DFT results

[RPBE] Mn at the Σ13 (431)[-111] symmetric tilt grain boundary in bcc Mo, 0.99 solute atoms per nm² (remark: the same calculation in r2SCAN missed its lab check): segregation energy from its most stable site in bulk Mo (negative if bound) (most stable site) = -0.51 eV
[GGA-PBEsol] sulfur diffusion along the CSL heterointerface of Mo(110) and Ti-terminated TiN(111), matched at 14:13 surface cells, rotated by 0.8°, TiN strained by 0.2% and -2.7% (remark: the same calculation in r2SCAN missed its lab check; an idealized interface): segregation energy from its most stable site in bulk Mo (negative if bound) = -1.18 eV
[RPBE] Cl diffusion along the coincidence interface of Mo(110) with N-terminated wurtzite AlN(000-1), matched at 6:5 surface cells, rotated by 19.5°, AlN strained by 1.4% and -0.6% (remark: the same calculation in r2SCAN missed its lab check; an idealized interface): segregation energy from its most stable site in bulk Mo (negative if bound) = -2.62 eV
[RPBE] Cl interface diffusion at the Mo(110) ∥ Ru(0001) CSL interface, matched at 15:16 surface cells, rotated by 24.7°, Ru strained by 3% and 0.9% (remark: the same calculation in r2SCAN missed its lab check; an idealized interface): segregation energy from its most stable site in bulk Mo (negative if bound) = -1.19 eV
[GGA-PBEsol] N diffusion along the coincidence interface of Mo(110) with bcc Ta(110), matched at 9:8 surface cells, rotated by 19.5°, Ta strained by 1.1% and 1.1% (remark: the same calculation in r2SCAN missed its lab check; an idealized interface; metastable, as the host can rebuild around the defect; the defect probably lies lower away from the interface; an atom of the conductor has entered the other material): segregation energy from its most stable site in bulk Mo (negative if bound) = -1.90 eV